Compound  Symmetry  System  Functional  Remark  Surface energy [J/m2]
(100)-oriented orthorhombic KSnBr3 surface  Cmcm  slab thickness = 6.4 Å  PET-OMAD-S (machine-learned potential)  -  0.21
(11-20)-oriented trigonal Y3AsS2 surface  P-3m1  slab thickness = 9.8 Å  DFT-HSE06  doubtful: it includes the strain energy of another functional's geometry  1.20
(100)-oriented orthorhombic La3Ir surface  Pnma  slab thickness = 3.7 Å  r²SCAN+D3(BJ)  -  1.16
(101)-oriented tetragonal Y5NiAu4 surface  P4/mmm  slab thickness = 3.4 Å  DFT-r2SCAN  -  1.30